1. trigonal KZnCoH6 in P312, lattice fixed to that of RbZnCoH6: r²SCAN compression modulus 32 GPa